Simulation summary

NbHf<sub>2</sub>HS<sub>6</sub> (R3m, No. 160) by r2SCAN+rVV10 -> mass density 5.54 g/cm³, energy above the convex hull of competing phases 48 meV per atom, cohesive energy (E<sub>coh</sub>) 5.53 eV atom⁻¹
TlLi<sub>4</sub>Te<sub>3</sub> (P4/mmm, No. 123) by r2SCAN -> mass density 4.89 g/cm³, energy above the convex hull of competing phases 86 meV per atom, cohesive energy (E<sub>coh</sub>) 2.78 eV atom⁻¹
ordered Sr<sub>0.2</sub>Ca<sub>0.8</sub> (P6<sub>3</sub>/mmc, No. 194) by r2SCAN+rVV10 -> mass density 1.82 g/cm³, cohesive energy (E<sub>coh</sub>) 2.14 eV atom⁻¹
SnGd<sub>2</sub>S<sub>5</sub> (Pbam, No. 55) by r2SCAN+rVV10 -> mass density 5.88 g/cm³, energy above the convex hull of competing phases -11 meV per atom, cohesive energy (E<sub>coh</sub>) 5.13 eV atom⁻¹ [lab value: density = 5.907 g/cm³ (orthorhombic, from X-ray cell)]
SnAs<sub>2</sub>S (Pmn2<sub>1</sub>, No. 31) by rev-vdW-DF2 -> mass density 5.24 g/cm³
MgLi<sub>2</sub>SiS<sub>4</sub> (Pnma, No. 62) by r2SCAN -> mass density 2.03 g/cm³, cohesive energy (E<sub>coh</sub>) 3.98 eV atom⁻¹
ordered CrSeI<sub>0.5</sub>Br<sub>0.5</sub> (Ama2, No. 40) by r2SCAN+rVV10 -> mass density 5.28 g/cm³, energy above the convex hull of competing phases 34 meV per atom, cohesive energy (E<sub>coh</sub>) 3.46 eV atom⁻¹
CsRb(N3)2 (P4/m) by r2SCAN -> mass density 3.10 g/cm³, energy above the convex hull of competing phases 7 meV per atom, cohesive energy (E<sub>coh</sub>) 3.95 eV atom⁻¹
In<sub>2</sub>MgLi (I-4m2, No. 119) by r2SCAN -> mass density 4.98 g/cm³, cohesive energy (E<sub>coh</sub>) 2.23 eV atom⁻¹, N(E<sub>F</sub>) 0.345 per eV per atom
ZrI (P4/nmm, No. 129) by rev-vdW-DF2 -> mass density 6.65 g/cm³, energy above the convex hull of competing phases 354 meV per atom, N(E<sub>F</sub>) 1.15 per eV per atom
CaPtSi3 (Cmm2) by r2SCAN -> mass density 5.73 g/cm³, cohesive energy (E<sub>coh</sub>) 5.00 eV atom⁻¹, N(E<sub>F</sub>) 0.264 per eV per atom
LiRhCuSb (F-43m) by r2SCAN+rVV10 -> mass density 8.45 g/cm³, energy above the convex hull of competing phases 161 meV per atom, cohesive energy (E<sub>coh</sub>) 3.88 eV atom⁻¹, N(E<sub>F</sub>) 0.43 per eV per atom
NbBiSe<sub>2</sub> (P6<sub>3</sub>/mmc, No. 194) by r2SCAN -> mass density 7.81 g/cm³, energy above the convex hull of competing phases 17 meV per atom, cohesive energy (E<sub>coh</sub>) 4.18 eV atom⁻¹, N(E<sub>F</sub>) 0.26 per eV per atom
Mg<sub>2</sub>PI (R-3m, No. 166) by r2SCAN -> mass density 3.61 g/cm³, energy above the convex hull of competing phases 79 meV per atom, cohesive energy (E<sub>coh</sub>) 2.91 eV atom⁻¹
TaCoPb<sub>2</sub>O<sub>6</sub> (C2/m, No. 12) by r2SCAN+U -> mass density 9.83 g/cm³, energy above the convex hull of competing phases 101 meV per atom
Ca<sub>2</sub>N (P-3m1, No. 164) by r2SCAN -> mass density 2.17 g/cm³, cohesive energy (E<sub>coh</sub>) 3.88 eV atom⁻¹, N(E<sub>F</sub>) 0.25 per eV per atom
hexagonal Ti<sub>5</sub>Si<sub>3</sub> by r2SCAN -> mass density 4.38 g/cm³, energy above the convex hull of competing phases -37 meV per atom, cohesive energy (E<sub>coh</sub>) 5.48 eV atom⁻¹, N(E<sub>F</sub>) 0.49 per eV per atom [lab value: density = 4.36 g/cm³ (hexagonal)]
HgICl (Pmc2<sub>1</sub>, No. 26) by r2SCAN+rVV10 -> mass density 6.10 g/cm³, energy above the convex hull of competing phases 41 meV per atom, cohesive energy (E<sub>coh</sub>) 1.72 eV atom⁻¹
ZrUO<sub>5</sub> (Cmcm, No. 63) by r2SCAN+rVV10 -> mass density 6.93 g/cm³, energy above the convex hull of competing phases 120 meV per atom, cohesive energy (E<sub>coh</sub>) 7.11 eV atom⁻¹
CoYGe<sub>2</sub> (Cmcm, No. 63) by r2SCAN -> mass density 6.95 g/cm³, energy above the convex hull of competing phases 0 meV per atom, cohesive energy (E<sub>coh</sub>) 4.76 eV atom⁻¹, N(E<sub>F</sub>) 0.43 per eV per atom
rhombohedral Sb2Se3 (R-3m) by r2SCAN+rVV10 -> mass density 5.87 g/cm³, energy above the convex hull of competing phases 17 meV per atom, cohesive energy (E<sub>coh</sub>) 3.01 eV atom⁻¹ [lab value: Sb2Se3 (Pnma): cohesive energy = 2.82 eV per atom (heats of formation); Sb2Se3 (orthorhombic, Pnma): density = 5.84 g/cm³]
RhBaGe (P4/nmm, No. 129) by r2SCAN -> mass density 5.87 g/cm³, cohesive energy (E<sub>coh</sub>) 4.55 eV atom⁻¹
Al3B4N (P3m1) by r2SCAN -> mass density 2.95 g/cm³, energy above the convex hull of competing phases 132 meV per atom, cohesive energy (E<sub>coh</sub>) 5.36 eV atom⁻¹, N(E<sub>F</sub>) 0.10 per eV per atom
Al<sub>4</sub>TlAu (P4/mmm, No. 123) by PBE -> mass density 6.70 g/cm³, energy above the convex hull of competing phases 236 meV per atom, cohesive energy (E<sub>coh</sub>) 3.11 eV atom⁻¹, N(E<sub>F</sub>) 0.27 per eV per atom
NdBr<sub>3</sub> (R-3, No. 148) by r2SCAN+rVV10 -> mass density 4.26 g/cm³ [lab value: NdBr3 (Cmcm): density = 5.3 g/cm³]
ThLuS<sub>2</sub> (R-3m, No. 166) by r2SCAN -> mass density 9.13 g/cm³, energy above the convex hull of competing phases 3 meV per atom, cohesive energy (E<sub>coh</sub>) 6.10 eV atom⁻¹, N(E<sub>F</sub>) 0.49 per eV per atom
SrRu2Sb2 (I4/mmm) by r2SCAN -> mass density 7.81 g/cm³, energy above the convex hull of competing phases 48 meV per atom, cohesive energy (E<sub>coh</sub>) 4.40 eV atom⁻¹, N(E<sub>F</sub>) 0.31 per eV per atom
U<sub>2</sub>Cs<sub>2</sub>O<sub>7</sub> (C2/m, No. 12) by r2SCAN -> mass density 6.48 g/cm³, cohesive energy (E<sub>coh</sub>) 5.96 eV atom⁻¹
Pd<sub>4</sub>Mn<sub>2</sub>As (I4/mmm, No. 139) by r2SCAN -> mass density 9.26 g/cm³, energy above the convex hull of competing phases 42 meV per atom, cohesive energy (E<sub>coh</sub>) 4.11 eV atom⁻¹, N(E<sub>F</sub>) 0.24 per eV per atom
montroydite (HgO) by r2SCAN -> mass density 10.74 g/cm³, energy above the convex hull of competing phases -389 meV per atom, cohesive energy (E<sub>coh</sub>) 2.05 eV atom⁻¹ [lab value: density = 11.23 g/cm³ (orthorhombic), cohesive energy = 401.32 kJ/mol (298 K)]
CuTl<sub>3</sub>I<sub>4</sub> (I-43m, No. 217) by r2SCAN+rVV10 -> mass density 7.06 g/cm³, energy above the convex hull of competing phases 48 meV per atom, cohesive energy (E<sub>coh</sub>) 2.68 eV atom⁻¹
Mg5Sb2Br4 (C2) by r2SCAN+rVV10 -> mass density 3.22 g/cm³, energy above the convex hull of competing phases 159 meV per atom, cohesive energy (E<sub>coh</sub>) 2.87 eV atom⁻¹